According to SevenNet-l3i5 (machine-learned potential), a 2D sheet of PdTiMoSe₆ (-1.2% equibiaxial in-plane strain) has a strain energy per atom of 1.807 meV per atom and an average in-plane stress (tensile positive) of -0.734 N/m.
At the SevenNet-l3i5 (machine-learned potential) level, InAlO₃ (R3c) shows an atomic volume of 10.6 Å^3/atom.
According to DFT (PBEsol), SnO₂ (tin dioxide) (C2) has a computed band gap of 2.28 eV. Experiment gives SnO2 (P42/mnm) a band gap of 3.47 eV (298 K).
According to PET-OMAD-S (machine-learned potential), HgCd₃Zn₃Se₇ (R3m) has an enthalpy of formation of -0.53 eV/atom.
At the r2SCAN meta-GGA level, Pt₆AgIn (P4/mmm) shows a computed band gap of 0.00 eV.
According to AM05, GaAlO₃ (Cm) has an atomic volume of 10.0 Å^3/atom.
At the r2SCAN meta-GGA level, Ti2SnSiO8 (Pmmm) shows a unit-cell parameter a of 2.944 Å, a lattice parameter b of 6.444 Å, a unit cell dimension c of 6.505 Å, a mass density of 4.984 g/cc, an average nearest-neighbour interatomic distance of 1.902 Å and a d_min(O–first shell) of 1.873 Å.
At the PET-OMAD-S (machine-learned potential) level, Ag6STeI2 (C2) shows an atomic volume of 24.8 Å^3/atom.